Relaxed structures from a DFT study of Mg on Ga's site at the Ga core of the Lomer edge dislocation in GaP (F-43m)

They can include metastable forms and reference structures, such as a clean host or a free molecule. Learned potentials proposed many of the starting structures, and made any amorphous part.

The defect in the dipole's cell (Ga279MgP280, charge -1), relaxed in r2SCAN:
560
Lattice="19.1433 -19.3605 -1.9294 19.1434 19.3605 1.9258 0 0 15.4207" pbc="T T T"
Ga 19.173 -17.305 -0.004
P 17.368 -15.869 -0.002
P 21.184 -15.92 -0.003
Ga 19.654 -11.77 -0.001
Ga 23.492 -11.807 -0.002
Ga 15.907 -11.669 -0.002
Ga 12.146 -11.507 -0.002
P 25.492 -10.456 -0.002
P 21.592 -10.387 -0.002
P 10.208 -10.256 -0.003
P 14.076 -10.258 -0.002
P 17.818 -10.333 -0.001
Ga 8.296 -6.424 0.005
Ga 12.109 -6.405 -0.004
Ga 15.867 -6.308 0
Ga 19.587 -6.22 -0.003
Ga 23.448 -6.209 -0.003
Ga 27.38 -6.126 -0.003
Ga 31.326 -6.124 -0.003
P 10.197 -5.151 -0.006
P 6.466 -5.041 0.006
P 13.952 -5.023 0.002
P 17.653 -4.838 -0.002
P 21.466 -4.827 -0.002
P 25.353 -4.77 -0.003
P 33.348 -4.77 -0.003
P 29.352 -4.655 -0.003
Ga 8.979 -1.182 -0.007
Ga 11.403 -1.183 -0.004
Ga 5.296 -0.833 -0.002
Ga 15.08 -0.787 -0.002
Ga 1.474 -0.721 -0.008
Ga 18.94 -0.713 -0.002
Ga 22.828 -0.67 -0.002
Ga 35.879 -0.671 -0.006
Ga 26.781 -0.576 -0.003
Ga 31.926 -0.575 -0.004
P 18.79 -18.65 1.926
Ga 21.396 -14.557 1.925
Ga 17.585 -14.509 1.925
P 23.405 -13.202 1.925
P 19.544 -13.139 1.925
P 15.837 -12.994 1.926
Ga 10.21 -8.969 1.929
Ga 14.063 -8.963 1.926
Ga 17.819 -8.994 1.926
Ga 21.596 -8.997 1.925
Ga 25.484 -9.026 1.925
Ga 29.353 -9.031 1.925
P 8.277 -7.714 1.931
P 12.137 -7.699 1.925
P 15.944 -7.622 1.927
P 19.687 -7.588 1.925
P 23.529 -7.612 1.925
P 27.417 -7.562 1.925
Ga 10.197 -3.874 1.924
Ga 6.57 -3.721 1.926
Ga 13.828 -3.71 1.926
Ga 17.457 -3.48 1.926
Ga 21.281 -3.452 1.925
Ga 25.221 -3.372 1.925
Ga 33.485 -3.372 1.924
Ga 29.355 -3.223 1.925
P 8.441 -2.425 1.923
P 11.955 -2.422 1.925
P 4.911 -2.137 1.943
P 15.489 -2.125 1.926
P 19.28 -2.064 1.926
P 23.141 -2.033 1.925
P 35.561 -2.034 1.923
P 27.151 -1.928 1.925
P 31.553 -1.928 1.924
Ga 7.842 1.819 1.917
Ga 12.545 1.837 1.926
Ga 3.881 2.003 1.92
Ga 16.525 2.013 1.925
Ga 20.387 2.058 1.925
Ga 24.174 2.117 1.925
Ga 34.532 2.117 1.923
Ga 27.703 2.573 1.924
Ga 31.004 2.574 1.924
P 10.213 2.99 1.926
P 5.984 3.331 1.925
P 14.423 3.33 1.926
P 18.373 3.438 1.925
P 22.193 3.49 1.925
P 25.759 3.768 1.924
P 32.947 3.769 1.924
P 29.353 4.119 1.924
Ga 8.27 7.414 1.927
Ga 12.154 7.425 1.931
Ga 16.067 7.554 1.927
Ga 19.903 7.587 1.926
Ga 23.65 7.69 1.925
Ga 27.413 7.854 1.924
P 10.209 8.885 1.928
P 14.072 8.91 1.929
P 17.965 8.968 1.926
P 21.738 9.021 1.924
P 25.481 9.098 1.924
Ga 23.684 13.048 1.928
Ga 19.954 13.12 1.936
Ga 16.112 13.153 1.926
P 18.088 14.53 1.925
P 21.877 14.489 1.944
Ga 19.173 -17.305 3.856
P 17.368 -15.869 3.853
P 21.183 -15.92 3.853
Ga 19.654 -11.771 3.852
Ga 23.492 -11.807 3.853
Ga 15.908 -11.669 3.854
Ga 12.15 -11.512 3.854
P 25.492 -10.456 3.852
P 21.592 -10.387 3.852
P 10.213 -10.263 3.854
P 14.076 -10.258 3.854
P 17.819 -10.334 3.852
Ga 8.294 -6.417 3.854
Ga 12.112 -6.408 3.854
Ga 15.865 -6.306 3.854
Ga 19.587 -6.22 3.853
Ga 23.448 -6.209 3.853
Ga 27.38 -6.126 3.853
Ga 31.327 -6.125 3.852
P 10.201 -5.154 3.854
P 6.459 -5.03 3.854
P 13.949 -5.019 3.854
P 17.652 -4.837 3.853
P 21.465 -4.827 3.853
P 25.354 -4.77 3.853
P 33.35 -4.771 3.852
P 29.352 -4.655 3.852
Ga 8.984 -1.191 3.855
Ga 11.406 -1.186 3.855
Ga 5.317 -0.801 3.855
Ga 15.079 -0.786 3.854
Ga 1.472 -0.72 3.855
Ga 18.94 -0.713 3.853
Ga 22.828 -0.67 3.853
Ga 35.878 -0.672 3.852
Ga 26.781 -0.576 3.853
Ga 31.926 -0.575 3.852
P 7.416 0.514 3.855
P 12.98 0.519 3.854
P 3.517 0.665 3.855
P 16.89 0.666 3.853
P 20.767 0.712 3.853
P 24.656 0.784 3.853
P 34.049 0.784 3.852
P 28.233 1.292 3.852
P 30.474 1.293 3.852
Ga 10.21 4.449 3.854
Ga 6.149 4.708 3.855
Ga 14.261 4.714 3.853
Ga 18.16 4.805 3.853
Ga 21.975 4.85 3.853
Ga 25.66 5.091 3.852
Ga 33.046 5.091 3.851
Ga 29.353 5.366 3.852
P 8.248 5.969 3.854
P 12.169 5.975 3.854
P 16.151 6.156 3.853
P 20.015 6.217 3.852
P 23.722 6.362 3.851
P 27.419 6.569 3.851
P 31.287 6.569 3.85
Ga 14.079 10.341 3.854
Ga 17.956 10.353 3.857
Ga 21.734 10.359 3.854
Ga 25.49 10.389 3.854
P 16.03 11.749 3.854
P 23.61 11.728 3.854
P 12.142 11.799 3.854
P 19.86 11.754 3.86
Ga 18.278 15.905 3.852
Ga 22.089 15.867 3.855
P 20.274 17.293 3.852
P 18.791 -18.65 5.783
Ga 21.395 -14.552 5.781
Ga 17.586 -14.509 5.782
P 23.406 -13.2 5.779
P 19.542 -13.136 5.778
P 15.838 -12.995 5.781
Ga 10.21 -8.97 5.779
Ga 14.063 -8.963 5.782
Ga 17.821 -8.996 5.781
Ga 21.596 -9 5.781
Ga 25.485 -9.028 5.781
P 8.277 -7.715 5.777
P 12.137 -7.699 5.783
P 15.945 -7.624 5.78
P 19.688 -7.589 5.781
P 23.529 -7.613 5.78
P 27.418 -7.563 5.78
Ga 10.197 -3.874 5.785
Ga 6.57 -3.722 5.782
Ga 13.827 -3.71 5.782
Ga 17.457 -3.48 5.781
Ga 21.281 -3.452 5.781
Ga 25.222 -3.372 5.78
Ga 33.485 -3.372 5.78
Ga 29.355 -3.223 5.78
P 8.441 -2.425 5.786
P 11.955 -2.422 5.785
P 4.911 -2.137 5.766
P 15.489 -2.124 5.781
P 19.28 -2.064 5.781
P 23.141 -2.033 5.781
P 35.561 -2.034 5.78
P 27.152 -1.928 5.78
P 31.553 -1.928 5.78
Ga 7.842 1.818 5.793
Ga 12.545 1.837 5.782
Ga 3.881 2.004 5.789
Ga 16.525 2.013 5.781
Ga 20.387 2.058 5.781
Ga 24.174 2.118 5.781
Ga 34.532 2.117 5.78
Ga 27.703 2.573 5.78
Ga 31.004 2.574 5.78
P 10.213 2.99 5.783
P 5.984 3.33 5.784
P 14.423 3.33 5.781
P 18.372 3.438 5.781
P 22.193 3.49 5.781
P 25.759 3.769 5.78
P 32.947 3.769 5.78
P 29.353 4.12 5.78
Ga 8.27 7.414 5.782
Ga 12.153 7.424 5.777
Ga 16.063 7.55 5.78
Ga 19.902 7.584 5.78
Ga 23.65 7.686 5.78
Ga 27.414 7.851 5.78
P 10.209 8.885 5.78
P 14.071 8.909 5.779
P 17.962 8.961 5.781
P 21.738 9.016 5.78
P 25.482 9.093 5.78
Ga 23.685 13.046 5.78
Ga 19.963 13.13 5.781
Ga 16.114 13.152 5.782
P 18.091 14.531 5.781
P 21.895 14.509 5.78
Ga 19.181 -17.306 7.715
P 17.372 -15.871 7.709
P 21.191 -15.917 7.7
Ga 19.656 -11.774 7.709
Ga 23.493 -11.811 7.71
Ga 15.908 -11.669 7.709
Ga 12.147 -11.507 7.71
P 25.494 -10.459 7.708
P 21.593 -10.389 7.708
P 10.209 -10.256 7.711
P 14.076 -10.259 7.709
P 17.82 -10.336 7.709
Ga 8.296 -6.424 7.703
Ga 12.109 -6.405 7.711
Ga 15.867 -6.309 7.708
Ga 19.588 -6.22 7.708
Ga 23.448 -6.21 7.708
Ga 27.38 -6.127 7.708
Ga 31.326 -6.125 7.707
P 10.197 -5.151 7.715
P 6.466 -5.042 7.7
P 13.952 -5.023 7.706
P 17.653 -4.838 7.709
P 21.466 -4.827 7.708
P 25.354 -4.771 7.708
P 33.348 -4.771 7.707
P 29.352 -4.656 7.708
Ga 8.978 -1.182 7.718
Ga 11.402 -1.183 7.714
Ga 5.295 -0.833 7.711
Ga 15.079 -0.786 7.709
Ga 1.474 -0.721 7.718
Ga 18.94 -0.713 7.708
Ga 22.828 -0.67 7.708
Ga 35.879 -0.671 7.709
Ga 26.781 -0.576 7.708
Ga 31.926 -0.575 7.708
P 7.413 0.523 7.727
P 12.982 0.518 7.709
P 3.518 0.662 7.714
P 16.89 0.666 7.708
P 20.768 0.712 7.708
P 24.656 0.784 7.708
P 34.049 0.784 7.707
P 28.233 1.293 7.708
P 30.474 1.293 7.708
Ga 10.23 4.473 7.698
Ga 6.15 4.708 7.717
Ga 14.267 4.715 7.708
Ga 18.163 4.806 7.709
Ga 21.976 4.851 7.709
Ga 25.661 5.091 7.708
Ga 33.046 5.09 7.708
Ga 29.353 5.366 7.708
P 8.252 5.972 7.707
P 12.182 5.987 7.702
P 16.155 6.157 7.709
P 20.017 6.217 7.709
P 23.723 6.362 7.709
P 27.42 6.569 7.709
P 31.287 6.569 7.709
Ga 10.21 10.327 7.709
Ga 14.077 10.338 7.708
Ga 17.956 10.352 7.705
Ga 21.734 10.359 7.706
Ga 25.49 10.389 7.706
P 16.029 11.747 7.708
P 23.61 11.727 7.706
P 12.142 11.798 7.709
P 19.859 11.753 7.702
Ga 18.279 15.905 7.71
Ga 22.089 15.866 7.707
P 20.274 17.292 7.71
P 18.792 -18.66 9.636
Ga 21.4 -14.563 9.636
Ga 17.588 -14.51 9.636
P 23.411 -13.206 9.636
P 19.547 -13.142 9.636
P 15.839 -12.995 9.636
Ga 10.204 -8.962 9.639
Ga 14.063 -8.963 9.637
Ga 17.82 -8.996 9.636
Ga 21.596 -9 9.635
Ga 25.485 -9.028 9.635
P 8.272 -7.703 9.639
P 12.137 -7.699 9.638
P 15.944 -7.623 9.636
P 19.687 -7.59 9.636
P 23.53 -7.614 9.635
P 27.418 -7.563 9.635
Ga 10.18 -3.861 9.642
Ga 6.54 -3.71 9.615
Ga 13.831 -3.716 9.633
Ga 17.456 -3.479 9.636
Ga 21.281 -3.452 9.636
Ga 25.222 -3.373 9.635
Ga 33.485 -3.371 9.635
Ga 29.355 -3.223 9.635
P 11.958 -2.432 9.632
P 4.856 -2.182 9.583
P 15.488 -2.125 9.637
P 19.28 -2.064 9.636
P 23.141 -2.033 9.636
P 35.557 -2.034 9.636
P 27.151 -1.928 9.635
P 31.551 -1.928 9.635
Ga 12.558 1.843 9.634
Ga 7.932 1.884 9.625
Ga 16.53 2.014 9.636
Ga 20.389 2.058 9.636
Ga 24.175 2.117 9.636
Ga 34.534 2.117 9.636
Ga 27.703 2.574 9.635
Ga 31.004 2.573 9.636
P 10.252 3.026 9.617
P 6 3.326 9.635
P 14.432 3.333 9.636
P 18.376 3.439 9.637
P 22.194 3.49 9.636
P 25.759 3.769 9.636
P 32.948 3.768 9.635
P 29.353 4.119 9.636
Ga 8.273 7.412 9.637
Ga 12.154 7.424 9.635
Ga 16.067 7.554 9.636
Ga 19.904 7.587 9.636
Ga 23.651 7.69 9.636
Ga 27.413 7.854 9.636
P 10.211 8.885 9.636
P 14.072 8.909 9.636
P 17.965 8.968 9.637
P 21.738 9.021 9.636
P 25.481 9.098 9.637
Ga 23.683 13.048 9.632
Ga 19.954 13.12 9.626
Ga 16.112 13.152 9.636
P 18.088 14.53 9.637
P 21.876 14.488 9.617
P 8.422 -2.407 9.652
Ga 3.878 1.988 9.667
Ga 22.079 15.851 11.529
Ga 19.181 -17.306 11.557
P 17.372 -15.871 11.563
P 21.19 -15.916 11.571
Ga 19.656 -11.774 11.563
Ga 23.493 -11.811 11.561
Ga 15.908 -11.669 11.564
Ga 12.147 -11.507 11.564
P 25.494 -10.459 11.563
P 21.593 -10.389 11.563
P 10.208 -10.256 11.564
P 14.076 -10.259 11.564
P 17.82 -10.336 11.564
Ga 8.28 -6.403 11.565
Ga 12.108 -6.404 11.564
Ga 15.865 -6.307 11.564
Ga 19.587 -6.22 11.563
Ga 23.448 -6.21 11.563
Ga 27.38 -6.126 11.563
Ga 31.327 -6.125 11.563
P 10.195 -5.151 11.564
P 6.453 -5.01 11.564
P 13.95 -5.021 11.564
P 17.652 -4.838 11.563
P 21.466 -4.827 11.563
P 25.354 -4.771 11.563
P 33.349 -4.771 11.563
P 29.352 -4.655 11.563
Ga 11.431 -1.203 11.566
Ga 9.018 -1.142 11.565
Mg 5.504 -0.803 11.565
Ga 15.08 -0.784 11.564
Ga 1.505 -0.701 11.565
Ga 18.942 -0.713 11.564
Ga 22.828 -0.67 11.563
Ga 35.88 -0.667 11.562
Ga 26.781 -0.576 11.563
Ga 31.926 -0.575 11.562
P 12.985 0.522 11.564
P 3.515 0.652 11.566
P 7.589 0.666 11.567
P 16.893 0.666 11.564
P 20.769 0.711 11.563
P 24.656 0.783 11.563
P 34.047 0.783 11.562
P 28.231 1.293 11.563
P 30.472 1.292 11.563
Ga 10.228 4.465 11.565
Ga 6.158 4.701 11.565
Ga 14.269 4.716 11.564
Ga 18.164 4.807 11.564
Ga 21.976 4.852 11.564
Ga 25.66 5.092 11.563
Ga 33.046 5.091 11.563
Ga 29.353 5.367 11.563
P 8.255 5.97 11.565
P 12.181 5.984 11.565
P 16.156 6.159 11.564
P 20.017 6.219 11.564
P 23.723 6.364 11.564
P 27.419 6.57 11.563
P 31.287 6.57 11.563
Ga 10.211 10.328 11.565
Ga 14.079 10.339 11.564
Ga 17.961 10.359 11.564
Ga 21.735 10.366 11.563
Ga 25.487 10.396 11.563
P 16.03 11.748 11.565
P 23.609 11.737 11.565
P 12.143 11.799 11.564
P 19.864 11.764 11.564
Ga 18.279 15.911 11.565
P 20.27 17.289 11.568
P 18.791 -18.65 13.489
Ga 21.395 -14.552 13.49
Ga 17.586 -14.509 13.49
P 23.406 -13.2 13.492
P 19.542 -13.135 13.494
P 15.838 -12.995 13.491
Ga 10.204 -8.962 13.49
Ga 14.063 -8.963 13.491
Ga 17.82 -8.996 13.491
Ga 21.596 -8.999 13.49
Ga 25.485 -9.028 13.49
P 8.272 -7.703 13.49
P 12.137 -7.699 13.49
P 15.944 -7.623 13.492
P 19.687 -7.589 13.491
P 23.529 -7.613 13.49
P 27.418 -7.563 13.49
Ga 10.18 -3.862 13.486
Ga 6.54 -3.709 13.512
Ga 13.831 -3.716 13.495
Ga 17.456 -3.479 13.491
Ga 21.281 -3.452 13.491
Ga 25.221 -3.372 13.49
Ga 33.485 -3.371 13.49
Ga 29.355 -3.223 13.49
P 8.423 -2.407 13.479
P 11.958 -2.433 13.498
P 4.856 -2.181 13.546
P 15.488 -2.125 13.491
P 19.28 -2.064 13.491
P 23.141 -2.033 13.491
P 35.558 -2.034 13.488
P 27.151 -1.928 13.49
P 31.552 -1.928 13.49
Ga 12.559 1.843 13.495
Ga 7.936 1.887 13.506
Ga 3.878 1.989 13.463
Ga 16.53 2.014 13.491
Ga 20.389 2.058 13.491
Ga 24.175 2.118 13.491
Ga 34.534 2.117 13.488
Ga 27.703 2.574 13.49
Ga 31.004 2.573 13.489
P 10.254 3.027 13.513
P 6.001 3.326 13.495
P 14.433 3.333 13.493
P 18.377 3.439 13.492
P 22.194 3.49 13.491
P 25.759 3.769 13.491
P 32.948 3.769 13.49
P 29.353 4.119 13.49
Ga 8.274 7.412 13.492
Ga 12.155 7.424 13.494
Ga 16.068 7.555 13.492
Ga 19.904 7.588 13.491
Ga 23.65 7.691 13.491
Ga 27.412 7.855 13.49
P 10.211 8.885 13.493
P 14.072 8.909 13.492
P 17.966 8.969 13.492
P 21.738 9.023 13.491
P 25.481 9.1 13.491
Ga 19.97 13.139 13.492
Ga 23.682 13.063 13.491
Ga 16.115 13.154 13.492
P 18.09 14.532 13.491
P 21.889 14.521 13.491
P 7.414 0.524 15.403
P 12.983 0.517 15.42
P 3.518 0.662 15.416
P 16.891 0.666 15.419
P 20.768 0.711 15.418
P 24.656 0.783 15.418
P 34.049 0.784 15.416
P 28.233 1.292 15.418
P 30.474 1.293 15.417
Ga 10.231 4.475 15.432
Ga 6.15 4.709 15.413
Ga 14.268 4.716 15.421
Ga 18.164 4.807 15.419
Ga 21.976 4.852 15.419
Ga 25.66 5.092 15.418
Ga 33.045 5.091 15.417
Ga 29.352 5.366 15.417
P 8.252 5.972 15.423
P 12.183 5.988 15.427
P 16.156 6.159 15.42
P 20.017 6.219 15.419
P 23.723 6.364 15.418
P 27.419 6.57 15.418
P 31.286 6.57 15.417
Ga 10.21 10.328 15.42
Ga 14.079 10.339 15.42
Ga 17.961 10.359 15.419
Ga 21.735 10.366 15.419
Ga 25.487 10.396 15.418
P 16.03 11.749 15.42
P 23.609 11.737 15.416
P 12.143 11.799 15.42
P 19.864 11.764 15.419
Ga 18.28 15.911 15.418
P 20.271 17.29 15.413
Ga 22.08 15.851 15.452
